Calculated properties

At the GGA-PBE level, CuS (C2/c) shows a net magnetic moment μ of 0.00 μB/atom.
At the r²SCAN level, ThCo5 (P6/mmm) shows a calculated density of 10.31 g/cm^3 and a cohesion energy of 4.96 eV per atom.
According to r²SCAN, CuF3 (Pm-3m) has a maximum magnetic moment on an individual atom of 1.07 μ_B, a magnetic polarization J of 0.00 T and a ferromagnetic stabilization energy relative to the lowest competing magnetic order of -326.3 meV per magnetic atom.
According to r²SCAN, Li7MgMoO6F3 (P312) has a bulk modulus B of 93 GPa.
At the HSE level, Ti2V2Mo5C9 (P-6m2) shows a computed VBM–CBM gap of 0.00 eV.
At the r²SCAN+rVV10 level, Zn(NO3)2 (R-3) shows a net magnetic moment μ of 0.00 μB/atom.
At the r²SCAN level, PmMgAg2 (Fm-3m) (remark: 4f moments left out) shows a net magnetic moment μ of 0.00 μB/atom.
At the r²SCAN level, ordered Hf0.5Ti0.5O2 (Cmmm) shows a net magnetic moment μ of 0.00 μB/atom.